the study of a defect (r2SCAN+rVV10, against HSE06's band edges) predicts that the H interstitial in ordered CsTe0.75Se0.25 in Pbam, No. 55 has an E_f(H_i⁺, E_F = E_VBM) of 0.95 eV and a mid-gap defect formation energy in the most favourable chemical-potential limit of 0.59 eV. r2SCAN+rVV10, against HSE06's band edges gives the H interstitial in K2Au2TiTe4 in P4_2/mcm, No. 132 an E_f(H_i⁺, E_F = E_VBM) of 1.53 eV. r2SCAN+rVV10, against HSE06's band edges gives the H interstitial in LiTlBa2Te3 in Cmce, No. 64 an E_f(H_i⁺, E_F = E_VBM) of 0.92 eV. r2SCAN+rVV10, against HSE06's band edges predicts that the H interstitial in RuAsTe in P2_1/c, No. 14 has an E_f(H_i⁺, E_F = E_VBM) of 0.65 eV. r2SCAN+rVV10, against HSE06's band edges predicts that the H interstitial in In6Al6SbAs11 in P222_1, No. 17 has an E_f(H_i⁺, E_F = E_VBM) of 1.27 eV. r2SCAN+rVV10, against HSE06's band edges predicts that the H interstitial in Ag2HgSnTe2S2 in C2, No. 5 has an E_f(H_i⁺, E_F = E_VBM) of 0.57 eV. r2SCAN+rVV10, against HSE06's band edges predicts that interstitial H in MgSn5Si4Se12 in P312 has an E_f(H_i⁺, E_F = E_VBM) of 1.63 eV. r2SCAN, against HSE06's band edges gives the H interstitial in CuMgHgInS4 in I-4, No. 82 an E_f(H_i⁺, E_F = E_VBM) of 0.33 eV. r2SCAN+rVV10, against HSE06's band edges predicts that the H interstitial in BaAg2SiSe4 in P3_121, No. 152 has an E_f(H_i⁺, E_F = E_VBM) of 0.85 eV. r2SCAN, against HSE06's band edges predicts that the H interstitial in CuIn2PS2 in I-4m2, No. 119 has an E_f(H_i⁺, E_F = E_VBM) of 0.74 eV. r2SCAN, against HSE06's band edges gives interstitial H in Sc2GaAlTe6 in Pmn21 an E_f(H_i⁺, E_F = E_VBM) of 1.28 eV. r2SCAN, against HSE06's band edges predicts that interstitial H in BiIrS in P213 has an E_f(H_i⁺, E_F = E_VBM) of 0.86 eV. r2SCAN, against HSE06's band edges gives the H interstitial in AlNbO3 in P-62m, No. 189 an E_f(H_i⁺, E_F = E_VBM) of 0.99 eV. r2SCAN+rVV10, against HSE06's band edges gives the H interstitial in BaYAgTe3 in Cmcm, No. 63 an E_f(H_i⁺, E_F = E_VBM) of 1.33 eV.